Computed values

| formula | space group | method | result |
|---|---|---|---|
| orthorhombic DyAuGa | Pnma | DFT-PBE | bulk modulus B 93 GPa |
| Ca2Ir2PdSi | C2/m | DFT-r2SCAN | magnetization M 0.0 μ_B/atom |